DFT results

4H-silicon carbide, substitutional indium impurity at the carbon site, 4H structure, defect on C_h with net charge +2 and 3 unpaired electrons, carrier scattering not included, 1e20 defects per cm³, mean over crystal directions; r2SCAN + T-matrix and Boltzmann transport (remark: this method missed its lab check on dopants that give free carriers; the defect's scattering is probably a little low; leaves out scattering by the defect's spin or reorientation); κ_L at 200 K: 201 W/mK; κ_L at 400 K: 115 W/mK; κ_L at 600 K: 84.7 W/mK
c-silicon, hafnium at a substitutional site, 1×10²⁰ cm⁻³ neutral defects, Hf displaced from the lattice site after relaxation; PBEsol (partly with r2SCAN force constants) + T-matrix and Boltzmann transport (remark: the same calculation in r2SCAN missed its lab check; from a small supercell, whose images affect the defect strongly); κ_L at 200 K: 50.5 W/mK; κ_L at 400 K: 31.3 W/mK; κ_L at 600 K: 23.5 W/mK
α-alumina (R-3c), substitutional carbon impurity at the oxygen site, q = -1, spin 1/2, defects at 1×10²⁶ m⁻³, phonon-electron scattering omitted, mean over crystal directions; PBEsol (partly with r2SCAN force constants) + T-matrix and Boltzmann transport (remark: the same calculation in r2SCAN missed its lab check on dopants that give free carriers; the defect's scattering is probably a little low; leaves out scattering by the defect's spin or reorientation); κ_L at 200 K: 62.9 W/mK; κ_L at 400 K: 23.8 W/mK; κ_L at 600 K: 15.3 W/mK
wurtzite GaN (P63mc), interstitial H, charge +1, no free-carrier scattering, 1e20 defects/cm³, averaged over directions; r2SCAN + T-matrix and Boltzmann transport (remark: this method missed its lab check on dopants that give free carriers; the defect's scattering is probably a little low; rough, as an atom is too loosely held to be harmonic); κ_L at 200 K: 143 W/mK; κ_L at 400 K: 80.8 W/mK; κ_L at 600 K: 59.4 W/mK